Calculated properties

B2GP-PLYP-D3(BJ)//ωB97X-D3(BJ) run on gaseous C2H5I, name: iodoethane (remark: not checked against measurements) finished: adiabatic electron affinity for forming the anion as weakly bound fragments = 0.78 eV, anion VDE (anion is a weakly bound complex of fragments) = 3.04 eV
PBE0-D3(BJ)//ωB97X-D3(BJ) run on gaseous BCl, name: boron monochloride (remark: not checked against measurements; more diffuse functions might bind the anion more; the ion is at best metastable) finished: electron affinity E(optimized neutral) − E(optimized anion) = 0.12 eV, vertical photodetachment energy of the anion = 0.34 eV
B2GP-PLYP-D3(BJ)//ωB97X-D3(BJ) run on gaseous ZrCp(NH2), name: amido(cyclopentadienyl)zirconium (remark: not checked against measurements; a ground state's spin is unsure; spin-contaminated) finished: electron affinity E(optimized neutral) − E(optimized anion) = 0.22 eV, vertical photodetachment energy of the anion = 0.21 eV
PBE0-D3(BJ)//ωB97X-D3(BJ) run on gaseous Si(iBu)Cl2, name: dichloro(isobutyl)silicon (remark: this method's mean absolute error is over its lab check's limit) finished: electron affinity E(optimized neutral) − E(optimized anion) = 2.07 eV
ωB97M-V//ωB97X-D3(BJ) run on gaseous Ta(iPr)Cl3, name: trichloro(isopropyl)tantalum (remark: not checked against measurements) finished: electron affinity E(optimized neutral) − E(optimized anion) = 1.45 eV
ωB97M-V//ωB97X-D3(BJ) run on gaseous BH(NCO), name: hydrido(isocyanato)boron (remark: not checked against measurements; a ground state's spin is unsure) finished: electron affinity E(optimized neutral) − E(optimized anion) = 0.67 eV
ωB97M-V//ωB97X-D3(BJ) run on gaseous GeMe2(acac), name: (acetylacetonato)dimethylgermanium (remark: not checked against measurements) finished: EA (adiabatic, to the rearranged anion) = 1.37 eV
ωB97M-V//ωB97X-D3(BJ) run on gaseous C7H4N (SMILES N#Cc1[c]cccc1) (remark: not checked against measurements) finished: electron affinity E(optimized neutral) − E(optimized anion) = 1.98 eV
ωB97M-V//ωB97X-D3(BJ) run on gaseous AlCl2(NCMe), name: (acetonitrile)dichloroaluminium (remark: not checked against measurements) finished: adiabatic electron affinity for forming the anion as weakly bound fragments = 2.14 eV
ωB97M-V//ωB97X-D3(BJ) run on gaseous ZrCl3(C2H4), name: trichloro(ethylene)zirconium (remark: not checked against measurements) finished: electron affinity E(optimized neutral) − E(optimized anion) = 2.53 eV
PBE0-D3(BJ)//ωB97X-D3(BJ) run on gaseous Al(OMe)3, name: trimethoxoaluminium (remark: not checked against measurements; the ion is at best metastable) finished: electron affinity E(optimized neutral) − E(optimized anion) = 0.22 eV, vertical photodetachment energy of the anion = 1.29 eV
CCSD(T)//ωB97X-D3(BJ) run on gaseous Si(CF3), name: (trifluoromethyl)silicon finished: electron affinity E(optimized neutral) − E(optimized anion) = 1.89 eV